Simulation summary

Na₃Mn₂O₄ in C2, no. 5 by r²SCAN (remark: the magnetic order is undecided) => largest atomic moment 3.75 μB, magnetisation 0.10 T, lead of parallel spins over the best other order -130.3 meV per magnetic atom